Simulation summary

* P21/m ZrSe3(001) on Pnma YAlO3(001): r2SCAN+rVV10 work of separation 0.48 J/m², shortest distance across 3.23 Å, interface dipole -0.56 eV
* P4mm BaTiO3(100) on P-3m1 SrZn2As2(10-11): r2SCAN+rVV10 work of separation 1.20 J/m², shortest distance across 2.29 Å, interface dipole 0.01 eV
* tetragonal TiSb₂(112) deposited on hexagonal La(0001): r2SCAN+rVV10 work of separation 2.23 J/m², shortest distance across 2.98 Å, contact potential 1.18 eV
* Cd(0001)–Mo₂C(110) interface: r2SCAN+rVV10 work of separation 2.45 J/m², work of adhesion (at most twice the metal's surface energy) 0.92 J/m², contact angle 0 degrees, spacing 1.94 Å
* P63/mmc PdTe(10-11) on Pnnm In4Te3(100): r2SCAN+rVV10 (remark: this method failed a lab check: work of separation) work of separation 1.09 J/m²
* Pbcm TlF(100) on Fddd RuAl2(101): r2SCAN+rVV10 work of separation 0.52 J/m², shortest distance across 2.76 Å, interface dipole -1.19 eV
* Pt₃Sn(111)–ZrSiO₄(100) interface: r2SCAN+rVV10 (remark: this method failed a lab check: a work of adhesion's change between two substrates) work of separation 0.79 J/m², work of adhesion (at most twice the metal's surface energy) 0.79 J/m², contact angle 123 degrees
* tetragonal Bi₂OS₂(001) deposited on tetragonal BaSrTi₂O₆(110) [perovskite (100)]: r2SCAN+rVV10 work of separation 1.23 J/m², shortest distance across 2.60 Å, interface dipole -0.06 eV